DFT results

r2SCAN-D4//ωB97X-D3(BJ) predicts that the gas-phase dissociative ionization e⁻ + AlH(SMe) → AlH⁺ + SMe + 2 e⁻ (remark: not checked against measurements) has a thermochemical threshold energy at 0 K of 10.67 eV.